Simulation summary

- Pb$_2$Zn$_2$SeTe$_3$ (space group No. 115): r2SCAN E$_{form}$ -0.41 eV per atom
- Cs$_2$MgSi (space group No. 63): PBEsol E$_{form}$ 0.04 eV per atom
- CrNi$_6$Si (space group No. 123): MACE-MPA-0 (machine-learned potential) E$_{form}$ -0.21 eV per atom
- ZnTi$_2$Te$_4$ (space group No. 12): N12 E$_{form}$ -0.55 eV per atom
- La$_5$RuSe$_4$ (space group No. 87): PBEsol E$_{form}$ -1.60 eV per atom
- InGa$_3$Tl$_4$Se$_8$ (space group No. 156): BEEF-vdW (remark: doubtful: it includes the strain energy of another functional's geometry) E$_{form}$ -0.29 eV per atom
- Sr$_2$Ag$_2$MgO$_2$Se$_2$ (space group No. 139): PBEsol E$_{form}$ -1.71 eV per atom
- WNb$_5$Al$_2$ (space group No. 115): PBEsol E$_{form}$ -0.16 eV per atom
- Cs2TlBr3 (space group Immm): LDA (remark: doubtful: it includes the strain energy of another functional's geometry) E$_{form}$ -1.62 eV per atom
- MgCo$_2$AsP (space group No. 42), Fmm2 order: HSE06 (remark: doubtful: it includes the strain energy of another functional's geometry) E$_{form}$ -0.34 eV per atom
- CsClF$_2$ (space group No. 166): RPA@r2SCAN E$_{form}$ -1.74 eV per atom
- Y$_2$Co$_5$As$_2$ (space group No. 123): MS-PBEl (remark: doubtful: it includes the strain energy of another functional's geometry) E$_{form}$ -0.34 eV per atom